Computed values

Compound; System; Method; Instantaneous restoring force experienced by the SiBr moiety at time 82.05 fs [eV/Å]; Instantaneous restoring force experienced by the SiBr moiety at time 96.02 fs [eV/Å]; Instantaneous restoring force experienced by the SiBr moiety at time 110.94 fs [eV/Å]; Instantaneous restoring force experienced by the SiBr moiety at time 123.7 fs [eV/Å]; Instantaneous restoring force experienced by the SiBr moiety at time 139.19 fs [eV/Å]
(100) face of silicon, 2×1 reconstructed and covered with one hydrogen per dimer atom, after 6.8 hydrogen atoms per square nanometer are swapped for bromine; recoil ejection of SiBr from the surface, 1.18 nm² cell, 0 K, one simulation of a 16.44 eV kick along the outward normal to the whole SiBr unit, which is anchored by 3 Si-Si bonds and whose Si sits 2.10 Å below the top atom; r2SCAN molecular dynamics; 1.15; 0.71; 0.29; 0.14; 0.09